Calculated properties

At the harmonic transition-state theory on rev-vdW-DF2 level, O loss from adsorbed HCOOH to give CHOH* and O* on Rh(111) after preadsorption of 1.3 C5H5 per nm² (cell cross-section 1.57 nm^2) (remark: this method missed its lab check on clean surfaces' barriers; any barrier to entering the layer is left out) shows a log10 of the reactive uptake coefficient at 300 °C, excluding site blocking by the layer of -6.6.
At the harmonic transition-state theory on rev-vdW-DF2 level, the reaction IrCp(CO)2* → IrCp(CO)* + CO* on Ir(211) precovered with 7.7 CO per nm² (1.82 nm² cell) (remark: this method missed its lab check on clean surfaces' barriers; may be too fast, as any rise to the separated fragments isn't counted) shows a log10 of the reactive uptake coefficient at 300 °C, excluding site blocking by the layer of 0.0.
According to harmonic transition-state theory on optB88-vdW//rev-vdW-DF2, the elementary step Zn(C2H5)2* → Zn(C2H5)* + C2H5* on Mo(110) at an Cl precoverage of 8.0 nm⁻² (cell cross-section 1.12 nm^2) (remark: the same calculation in rev-vdW-DF2 missed its lab check on clean surfaces' barriers; the saddle has no imaginary mode on a rigid slab; the layer rearranges into a higher form than its reference, and a lower one may exist; may be too fast, as any rise to the separated fragments isn't counted) has a log10 of the reactive uptake coefficient at 300 °C, excluding site blocking by the layer of -3.4.
According to harmonic transition-state theory on optB88-vdW//rev-vdW-DF2, the reaction SiH2I2* → SiHI2* + H* on Si-terminated tetragonal WSi2(112) precovered with 8.0 Cl per nm² (1.24 nm² cell) (remark: the same calculation in rev-vdW-DF2 missed its lab check on clean surfaces' barriers; the layer has a lower arrangement that the search missed; the surface itself rearranges; counts from the reactant's rearranged layer; the top may be too high, as its layer is in a higher form than the reactant's; may include a further rebuilding of the surface; no saddle was found on the path) has a log10 of the reactive uptake coefficient at 300 °C, excluding site blocking by the layer of -10.1.
According to harmonic transition-state theory on r²SCAN+rVV10//rev-vdW-DF2, TiBr4* → TiBr3* + Br* on the Al-terminated Al3Ti(110) surface with 3.6 CH3CH(CH2)CH3/nm² preadsorbed (cell cross-section 1.4 nm^2) (remark: the same calculation in rev-vdW-DF2 missed its lab check on clean surfaces' barriers; the layer rearranges into a higher form than its reference, and a lower one may exist; may be too fast, as any rise to the separated fragments isn't counted) has a log10 of the reactive uptake coefficient at 300 °C, excluding site blocking by the layer of -5.7.
According to harmonic transition-state theory on rev-vdW-DF2, the reaction Al(C2H5)3* → Al(C2H5)2* + C2H5* on Al-terminated θ-CuAl2(001) precovered with 6.2 C2H5 per nm² (1.46 nm² cell) (remark: this method missed its lab check on clean surfaces' barriers; the layer has a lower arrangement that the search missed; the surface itself rearranges; the layer rearranges into a higher form than its reference, and a lower one may exist; may be too fast, as any rise to the separated fragments isn't counted) has a log10 of the reactive uptake coefficient at 300 °C, excluding site blocking by the layer of -24.0.
According to harmonic transition-state theory on RPBE//rev-vdW-DF2, the reaction Ru(acac)2(CO)2* → Ru(acac)2(CO)* + CO* on Al-terminated RuAl(100) precovered with 14.9 Al per nm² (1.61 nm² cell, acac: acetylacetonate) (remark: the layer is metastable; may be too fast, as any rise to the separated fragments isn't counted) has a log10 of the reaction probability per incident gas molecule at 300 °C of -18.8.
At the harmonic transition-state theory on rev-vdW-DF2 level, the reaction Ni(iPr-dad)2* → Ni(iPr-dad)* + iPr-dad* on Al/Ni-terminated NiAl(110) precovered with 1.8 CH3CH(CH2)CH3 per nm² (1.64 nm² cell, iPr-dad: 1,4-diisopropyl-1,4-diazabutadiene) (remark: this method missed its lab check on clean surfaces' barriers; any barrier to entering the layer is left out; DFT didn't follow the whole path; may be too fast, as any rise to the separated fragments isn't counted) shows a log10 of the reactive uptake coefficient at 300 °C, excluding site blocking by the layer of -6.7.
At the harmonic transition-state theory on r²SCAN+rVV10//rev-vdW-DF2 level, the reaction (CH3)3CNH2* → CH3C(CH2)(CH3)NH2* + H* on Ru(0001) precovered with 1.3 DMBD per nm² (1.59 nm² cell, dmbd: 2,3-dimethylbutadiene) (remark: the same calculation in rev-vdW-DF2 missed its lab check on clean surfaces' barriers; any barrier to entering the layer is left out; may be too fast, as any rise to the separated fragments isn't counted) shows a log10 of the reactive uptake coefficient at 300 °C, excluding site blocking by the layer of 0.0.
According to harmonic transition-state theory on RPBE//rev-vdW-DF2, the reaction Ti(CH3CH(CH3)O)4* → Ti(CH3CH(CH3)O)3(CH3C(CH3)O)* + H* on Si-terminated C54-TiSi2(111) precovered with 13.2 H per nm² (cell cross-section 1.82 nm^2) (remark: the layer has a lower arrangement that the search missed; the surface itself rearranges; the layer rearranges into a higher form than its reference, and a lower one may exist; the search may have missed a lower arrangement of the layer; may include a further rebuilding of the surface; may be too fast, as any rise to the separated fragments isn't counted) has a log10 of the reactive uptake coefficient at 300 °C, excluding site blocking by the layer of -30.3.
At the harmonic transition-state theory on optB88-vdW//rev-vdW-DF2 level, TaCl5* dissociation into TaCl4* and Cl* on Al-terminated Al3Ta(110) with 4.3 preadsorbed I atoms per nm² (cell cross-section 1.4 nm^2) (remark: the same calculation in rev-vdW-DF2 missed its lab check on clean surfaces' barriers; any barrier to entering the layer is left out) shows a log10 of the reactive uptake coefficient at 300 °C, excluding site blocking by the layer of -1.8.
At the harmonic transition-state theory on r²SCAN+rVV10//rev-vdW-DF2 level, AlCl2F* → AlCl2* + F* on an IrAl(110) slab (Al/Ir-terminated) with a preadsorbed F coverage of 11.7 nm⁻² (cell cross-section 1.02 nm^2) (remark: the same calculation in rev-vdW-DF2 missed its lab check on clean surfaces' barriers; the layer has a lower arrangement that the search missed; the surface itself rearranges; the layer rearranges into a higher form than its reference, and a lower one may exist; may include a further rebuilding of the surface; any barrier to entering the layer is left out; only an estimate, as no saddle converged; may be too fast, as any rise to the separated fragments isn't counted) shows a log10 of the reactive uptake coefficient at 300 °C, excluding site blocking by the layer of -0.4.
According to harmonic transition-state theory on r²SCAN+rVV10//rev-vdW-DF2, the reaction Mo(C6H6)2* → Mo(C6H6)* + C6H6* on Si-terminated tetragonal MoSi2(112) precovered with 1.2 C6H6 per nm² (cell cross-section 1.65 nm^2) (remark: the same calculation in rev-vdW-DF2 missed its lab check on clean surfaces' barriers; the path may rise further; any barrier to entering the layer is left out; only an estimate, as no saddle converged; may be too fast, as any rise to the separated fragments isn't counted) has a log10 of the reactive uptake coefficient at 300 °C, excluding site blocking by the layer of 0.0.
At the harmonic transition-state theory on r²SCAN+rVV10//rev-vdW-DF2 level, the reaction ScCp2Cl* → Sc(cyclo[CCHCHCHCH])CpCl* + H* on Al/Sc-terminated Al3Sc(111) precovered with 10.3 Sc per nm² (cell cross-section 2.03 nm^2) (remark: the same calculation in rev-vdW-DF2 missed its lab check on clean surfaces' barriers; the surface itself rearranges; may be too fast, as any rise to the separated fragments isn't counted) shows a log10 of the reaction probability per incident gas molecule at 300 °C of 0.0.
According to harmonic transition-state theory on RPBE//rev-vdW-DF2, SiH2I2* → SiHI2* + H* on the Si-terminated NiSi2(111) surface with 5.2 CH2CHCH2/nm² preadsorbed (cell cross-section 1.15 nm^2) (remark: the layer has a lower arrangement that the search missed; the surface itself rearranges; the search may have missed a lower arrangement of the layer; the barrier may be too low, as DFT didn't follow the whole path) has a log10 of the reactive uptake coefficient at 300 °C, excluding site blocking by the layer of -19.8.
According to harmonic transition-state theory on r²SCAN+rVV10//rev-vdW-DF2, the reaction SiH2I2* → SiH2I* + I* on Si-terminated PtSi(011) (axes b < a < c) precovered with 4.4 PF3 per nm² (cell cross-section 1.58 nm^2) (remark: the same calculation in rev-vdW-DF2 missed its lab check on clean surfaces' barriers; the layer has a lower arrangement that the search missed; the surface itself rearranges; the layer rearranges into a higher form than its reference, and a lower one may exist; the search may have missed a lower arrangement of the layer; any barrier to entering the layer is left out) has a log10 of the reactive uptake coefficient at 300 °C, excluding site blocking by the layer of -5.9.
According to harmonic transition-state theory on rev-vdW-DF2, SiH2Cl2* → SiHCl2* + H* on a RuSi(110) slab (CsCl type, Ru/Si-terminated) with a preadsorbed O coverage of 12.3 nm⁻² (cell cross-section 0.97 nm^2) (remark: this method missed its lab check on clean surfaces' barriers; the layer has a lower arrangement that the search missed; the surface itself rearranges; the search may have missed a lower arrangement of the layer; may include a further rebuilding of the surface; any barrier to entering the layer is left out; no saddle, and the path may rise further) has a log10 of the reactive uptake coefficient at 300 °C, excluding site blocking by the layer of -5.0.